[RPBE//rev-vdW-DF2] reaction Mo(CH2CHCH2)Cp(CO)2* → Mo(CH2CHCH2)(CO)2* + (Cp)* on Mo(321) precovered with 10.8 NH per nm², surface cell area 1.67 nm² (remark: an adsorbed state may be short-lived; it may split as it lands; the path may rise further; only an estimate, as no saddle converged; the reactant is unbound in this method, so this means little): activation barrier from the adsorbed reactant = 2.80 eV
[DFT-r2SCAN] hafnium diboride [P6/mmm, #191], AlB2 prototype, [10-10] tensile loading, all other stresses zero (remark: this method missed its lab check): ideal tensile strength (first peak of the true stress) = 35.4 GPa, ratio of the ideal strength to the Young's modulus = 0.060
[optB88-vdW//rev-vdW-DF2] adsorbed (CH3)3CNH2 on the iridium (111) surface already bearing 1.9 methylcyclopentadienyl groups per square nanometer, surface cell area 1.61 nm² (remark: the same calculation in rev-vdW-DF2 missed its lab check on clean surfaces; the clean surface's cell may differ in width): change in adsorption energy from the clean surface (positive if weaker) = 0.20 eV
[TASK] interstitial H near the interface of SiO2 on 4H-SiC(11-20), 0.1 Å into the amorphous SiO2 from interface 1, bonded to 1 C at charge +1, bonded to 2 Si at charge -1 (remark: one site in one model; shallow levels aren't counted; its depth differs with its charge): stable charge with the Fermi level at the VBM of 4H-SiC = 1 e, stable charge with the Fermi level at the CBM of 4H-SiC = -1 e
[binary-encounter-Bethe (BEB) theory on G0W0 levels//ωB97X-D3(BJ)] gaseous InEt3, name: triethylindium (remark: this method missed its lab check): peak total electron-impact ionization cross section = 23.7 Å²
[RPBE] Ti diffusion along the coincidence interface of Mo(001) with TiN(001), 8:9 supercell match, relative rotation 45°, with the strain (-0.7% and -0.7%) applied to TiN (remark: the same calculation in r2SCAN missed its lab check; an idealized interface): activation energy including any defect formation (along [010]) = 2.21 eV, activation energy including any defect formation (along [-100]) = 2.21 eV, activation energy in the easiest direction minus the bulk's = -1.88 eV, activation energy in the easiest direction minus the bulk's, plus the segregation energy = -2.15 eV
[ωB97M-V//ωB97X-D3(BJ)] gas-phase dissociative electron attachment e⁻ + Se(NH2)(NHtBu) → Se(NH2)⁻ + NHtBu (remark: not checked against measurements): thermochemical threshold energy at 0 K = 0.84 eV
[DD-r2SCAN] 4H-carborundum, Cl on the C site complexed with a H interstitial, hexagonal C site, spin moment 1 μB in charge state +1 and 0 μB in charge state 0, metastable in charge state +1: transition level above valence band (+1/0) = 2.73 eV, transition level below conduction band (+1/0) = 0.78 eV
[LAK on r2SCAN geometries] amorphous indium-zinc oxide (5:1 In:Zn), In atom (bonded to 4 O; to 5 O without the defect; 1.88 Å from the defect) at an O vacancy (charge 0; the missing O was bonded to 3 In; nearest metals In at 1.6 Å, In at 1.9 Å, In at 2.1 Å, In at 3.6 Å and In at 3.6 Å) (remark: such values missed their lab check, which had only other elements; a learned potential made the glass): quadrupole coupling C_Q of ¹¹⁵In = 280 MHz
[DFT-HSE06] Cl on N's site beside Cl on N's site in free-standing monolayer h-BN (remark: the same atoms are lower as another defect; the conduction band edge is a weakly bound state; an unsure charge correction; such values missed their lab check): transition level below conduction band (+2/+1) = 6.07 eV, transition level below conduction band (-1/-2) = -0.64 eV
[r2SCAN+rVV10] hydroxylated monoclinic ZrO2(-111) with 2.3 terminal OH, 2.3 bridging OH and 2.3 H2O per nm², reaction O-H* + Ta(NMe2)5 → O-Ta(NMe2)4* + HNMe2 (first ligand exchange), 1.33 nm² surface cell: zero-point correction to the activation barrier (from the adsorbed state) = -0.05 eV, zero-point correction to the transition-state energy (relative to the separated reactants) = -0.07 eV, zero-point correction to the adsorption energy before reaction = -0.01 eV, zero-point correction to the reaction energy (from the separated reactants to the separated products) = 0.02 eV
[DFT-HSE06] gallium monoarsenide, N on the As site complexed with O on the As site, charge 0, spin 1/2, about Cs symmetry, nucleus: As with 4 Ga at 2.45 to 2.46 Å, 6.28 Å from the atom with the most spin, mean of 2 alike (remark: this charge is never the stable one; rough, as it's sensitive to the k-mesh): quadrupole coupling eQVzz/h of ⁷⁵As = -5.73 MHz, field-gradient asymmetry η = 0.45
[DFT-r2SCAN] amorphous 1:3:2 indium-gallium-zinc oxide, Zn atom (bonded to 4 O; 3.82 Å from the defect) at interstitial H (charge -1; as a hydroxyl; nearest metals Ga at 2.3 Å, Zn at 2.5 Å, Zn at 3.0 Å, In at 3.2 Å and Zn at 3.4 Å) (remark: not checked against measurements; a learned potential made the glass; metals trap two of the electrons, and in HSE06 such forms are almost never as stable as charge +1; without the cell's charged background, about 0.2 eV higher per unit of positive charge; with the core hole its sign may differ): initial-state Zn 1s binding-energy shift (relative to its element's mean in the defect-free film) = 0.00 eV, initial-state Zn 1s binding-energy shift (relative to the same atom without the defect) = 0.10 eV
[a mean-field microkinetic model on optB88-vdW//rev-vdW-DF2 (worse than guessing on published processes)] thermal ALD of Pt on Pt(111) from Pt(MeCp)(CH3)3, then O2, then NH3, doses: 10 Pa for 2 s then 100 Pa for 10 s then 100 Pa for 10 s, with 5 s purges (remark: this model missed its lab check; the model has no sink for the precursor's carbon, so any that stays limits growth; self-limited growth, with solid C favoured): net Pt growth per cycle (200 °C) = 0.72 atoms/nm²
[harmonic transition-state theory on rev-vdW-DF2] the reaction Ru(dmbd)(CO)3* → Ru(CO)3* + dmbd* on Ru(0001), dmbd: 2,3-dimethylbutadiene (remark: this method missed its lab check on barriers; a ligand is bound by another atom than usual; the path may rise further; only an estimate, as no saddle converged): log10 of the backward rate constant in s⁻¹ (300 °C, per site at unit coverages) = -3.1
[ωB97M-V/SMD//B3LYP-D4] second transition state in the aqueous cleavage of the Si-O bond of Si(CH3)2-O in the ring Si(CH3)2O(SiH2O)3 (a cluster model of a low-k organosilicate) by F⁻, 3 further explicit waters, etchant at 1 mol/L, associative path; at this point: Si-O breaks: Si-O Wiberg bond order (bond to the leaving group) = 0.19, intrinsic atomic orbital charge on the central Si = 1.72 e, intrinsic atomic orbital charge on the leaving O = -1.02 e
[r2SCAN+rVV10] polar orthorhombic (Pca21) ZrO2 with Sr on 3.12% of the cation sites, compensating vacancies on 1.56% of the O sites and uncompensated vacancies on 3.12% of the O sites, stress-free, one quasi-random Zr31SrO61 cell, uniform polarization reversal with the polar and spacer layers swapping roles (remark: not checked against measurements): switching barrier = 40.5 meV per formula unit, energy of the reversed state relative to the start, with the dopants left in place = 30.4 meV per formula unit, spontaneous polarization (half the charge switched along c) = 46.2 μC/cm²
[DFT-r2SCAN] wurtzite ZnO:Y with 12.5% cation-site substitution and 6.25% of cation sites vacant for charge compensation, unstressed, one Zn39Y6O48 SQS, uniform polarity inversion across the flat-layer hexagonal state (remark: not checked against measurements; includes an atom's hop to another site): switching barrier = 122.9 meV per formula unit, energy of the reversed state relative to the start, with the dopants left in place = 29.7 meV per formula unit
[PBE0-D3(BJ)//ωB97X-D3(BJ)] reactant complex of the gas-phase protolysis Si(CH3)3(N(CH3)2) + CH3CH2OH → Si(CH3)3(OCH2CH3) + HN(CH3)2, calculated as a singlet (remark: not checked against measurements): enthalpy at 298 K relative to the separated reactants = -30.8 kJ/mol
[one-shot HSE06 on r2SCAN+rVV10 orbitals and geometries] isolated slab with 8 metal-atom layers built from bulk P42/nmc HfO2 in the (101) orientation, reference cell for hkl: 3.6 × 3.6 × 5.2 Å, adsorbate loading per face: 4 H2O per 45 Å² (remark: the same calculation in r2SCAN+rVV10 missed its lab check; it may have no barrier to the lower form; only metastable): surface energy (mean of both faces, relative to the crystal and free H2O at 0 K) = -0.17 J/m2, energy change from the bare film (per H2O taken up, negative if favorable) = -0.960 eV
[r2SCAN with HSE06 band edges] ordered Ga0.875Al0.125As [F-43m, #216], Zr on the Ga site, ordered alloy, 24g site, CN = 4 (As), mean bond 2.46 Å (remark: spin-orbit coupling matters here, and is left out; less sure for a partly filled d or f shell; this method missed its lab check): transition level above valence band (+1/0) = 1.09 eV, transition level below conduction band (+1/0) = 0.39 eV
[r2SCAN+rVV10] aniline adsorbed on AlN(10-10), with one OH on each top Al and one H on each top N, intact molecule, surface coverage 1.08 nm^-2 (remark: not checked against measurements; the surface is metastable, as it has a lower form): adsorption energy (negative if bound) = -0.72 eV
[r2SCAN on HSE06 geometries] ordered Hf0.5Zr0.5O2 [Pc, #7], La on the Hf site complexed with Ti on the Hf site, polar orthorhombic phase, Hf and Zr in alternate (001) planes, charge 0, spin 1/2, about C1 symmetry, nucleus: O with 1 Ti at 1.86 Å, 1 Zr at 2.24 Å and 1 La at 2.60 Å, 2.23 Å from the atom with the most spin (remark: a lower, rearranged state exists; in a test radical the isotropic part was over 25% off the all-electron value): isotropic ¹⁷O hyperfine coupling a = -62.4 MHz, axial ¹⁷O hyperfine coupling b (A∥ = a + 2b) = -55.7 MHz
[TASK] C dangling bond (backed by three Si) with added OH near the interface of Al2O3 on 4H-SiC(0001), distance from interface 2 1.1 Å, within 4H-SiC, (000-1) C-face in contact with Al2O3 (remark: one site in one model; one charge is only metastable; a lower structure may be missing; the passivant also bonds to other atoms; the passivant doesn't stay bonded at the defect; the defect moves or rebonds away from this site; its depth differs with its charge; the same calculation in HSE06 missed its lab check): transition level above valence band of 4H-SiC (+2/+1) = -0.40 eV
[DFT-HSE06] ordered Mg0.75Cd0.25Te [P-43m, #215], C on the Cd site, alloy with ordered site occupancies (remark: spin-orbit coupling matters here, and is left out; the host's gap may be too narrow): transition level above valence band (-1/-2) = 2.41 eV, transition level below conduction band (-1/-2) = 0.34 eV
[rev-vdW-DF2 on r2SCAN+rVV10 geometries] a-MgAl2O4, one N2 molecule, lowest-energy site in one cell, centered 2.54 Å from the nearest atom of the pristine glass, shortest contact N–Mg 2.45 Å (remark: not checked against measurements; a learned potential made the glass): solution energy (from the free gas, negative if bound) = 0.58 eV
[r2SCAN with half a core hole] amorphous 3:2:1 indium-gallium-zinc oxide, O atom (neighbours Ga at 1.88 Å (which has 4 O), Ga at 1.95 Å (3 O), Zn at 2.01 Å (5 O), In at 2.32 Å (5 O); 2.52 Å from the defect) at an O vacancy (charge 0; the missing O was bonded to 2 In, 1 Ga and 1 Zn; nearest metals Zn at 1.5 Å, Ga at 1.7 Å, In at 2.2 Å, In at 2.7 Å and In at 3.2 Å), broadening = 1 eV, energy calibrated to expt. ZnO peak (remark: not checked against measurements; a learned potential made the glass): peak cross-section of the O K-edge absorption (1st of 2 peaks) = 1.21 Mb, peak cross-section of the O K-edge absorption (2nd of 2 peaks) = 0.97 Mb
[DFT-r2SCAN] indium monophosphide [F-43m, #216], ordered alloy with Sb substituting for 1 of 8 P atoms, cell formula In8P7Sb, SG F-43m, charge 0, shear plane (111), shear direction [11-2], other σ_ij = 0: distance between the In-Sb neighbours that the load stretches most (at 0% shear strain) = 2.727 Å, distance between the In-Sb neighbours that the load stretches most (at 1.4% shear strain) = 2.727 Å, distance between the In-Sb neighbours that the load stretches most (at 3.5% shear strain) = 2.728 Å, distance between the In-Sb neighbours that the load stretches most (at 7% shear strain) = 2.731 Å, distance between the In-Sb neighbours that the load stretches most (at 10.5% shear strain) = 2.735 Å, distance between the In-Sb neighbours that the load stretches most (at 14% shear strain) = 2.741 Å
[r2SCAN+rVV10] GaN(10-10):OH,H (one OH per top Ga, one H per top N) with 4.1 OH nm⁻² → F, 0.99 nm² surface cell (remark: from a provisional projection): mean F-Ga ICOHP (added F bonded to 1 Ga) = -6.93 eV, mean F-Ga bond order ICOBI (added F bonded to 1 Ga) = 0.64
[r2SCAN ΔSCF on r2SCAN+rVV10 geometries] hydroxylated α-Al2O3(0001) (15.3 bridging OH/nm²), C atom (in a molecule with no bond to the surface; bonded to 2 H and 2 C; one of 2 alike) of intact adsorbed BuNH2, surface coverage 0.73 nm⁻²: core-level C 1s binding energy (from the vacuum level of the adsorbate-free surface, calibrated to one measured line) = 289.55 eV
[r2SCAN on r2SCAN+rVV10 geometries] Si-rich a-SiN:H with 13 at.% H (Si52N56H16 model), one H2 molecule (remark: not checked against measurements; the glass is a bond-switching model; in some cells what the saddle joins is unconfirmed, or a lower path may be missing, or the top is approximate, as no saddle converged): barrier to permeation (highest point of the easiest path through the glass, relative to the free gas, median over 5 cells) = 1.69 eV, barrier to diffusion (highest point of the easiest path through the glass, relative to the lowest site, median over 5 cells) = 1.56 eV
[HSE06 ΔSCF on r2SCAN geometries] amorphous In-Ga-Zn oxide (In:Ga:Zn = 3:1:1), In atom (with a share of the trapped electrons; neighbours O at 2.15, 2.17, 2.20, 2.21 and 2.39 Å; nearest metal In at 2.87 Å; 6.51 Å from the defect) at interstitial H (charge -1; as a hydroxyl; nearest metals Ga at 2.4 Å, Ga at 2.4 Å, In at 3.0 Å, In at 3.0 Å and Zn at 3.3 Å) (remark: not checked against measurements; a learned potential made the glass; metals trap two of the electrons, and in HSE06 such forms are almost never as stable as charge +1; includes a lasting rearrangement of the glass; without the cell's charged background, about 0.2 eV higher per unit of positive charge): core-level In 3d binding-energy shift (relative to its element's mean in the defect-free film) = -0.37 eV